1. interstitial C at the Σ27 35.4° asymmetric GB (1 4̄ 1)/(1̄1 4̄ 5) in fcc Ir, MLIP stability rank 47/148 (rank 1 most stable), solute coverage 1.06 atoms/nm²: PBEsol with spin–orbit coupling + Landauer transport (remark: the same calculation in r2SCAN missed its lab check on pure metals' clean boundaries) solute contribution to the specific grain boundary resistance 0.059 fΩ m², areal resistance 0.708 fΩ m², average reflection probability R for electrons incident from the (1 4̄ 1) grain 57.9 %, average reflection probability R for electrons incident from the (1̄1 4̄ 5) grain 57.6 %, area-normalised Landauer conductance, G/A 0.8161 ×10¹⁵ S/m²
2. bcc W Σ9 (114)[11̄0] symmetrical tilt grain boundary containing S, interstitially segregated, 1.17 solute atoms per square nanometre: PBEsol + Landauer transport (remark: the same calculation in r2SCAN missed its lab check on pure metals' clean boundaries; may not be converged) solute contribution to the specific grain boundary resistance 0.1 fΩ m², areal resistance 1.32 fΩ m², ⟨R⟩, average electron reflection probability 55.7 %, area-normalised Landauer conductance, G/A 0.4219 ×10¹⁵ S/m²
3. Sc in bcc Mo (at the Σ13 (510)[001] STGB), dopant on Mo site, 3.95 dopant atoms/nm²: LAK + Landauer transport (remark: the same calculation in r2SCAN missed its lab check on pure metals' clean boundaries; may not be converged) solute contribution to the specific grain boundary resistance 0.35 fΩ m², areal resistance 0.975 fΩ m², ⟨R⟩, average electron reflection probability 53.8 %, area-normalised Landauer conductance, G/A 0.5519 ×10¹⁵ S/m²
4. Cl at the Σ27 (115)[11̄0] symmetric tilt grain boundary of fcc Cu, dopant on Cu site, 3.01 dopant atoms/nm²: r²SCAN + Landauer transport (remark: this method missed its lab check on pure metals' clean boundaries; may depend on the cell's size; the solute changed the boundary's structure; may not be converged) solute contribution to the specific grain boundary resistance 0.298 fΩ m², areal resistance 0.420 fΩ m², ⟨R⟩, average electron reflection probability 32.2 %, area-normalised Landauer conductance, G/A 0.7662 ×10¹⁵ S/m²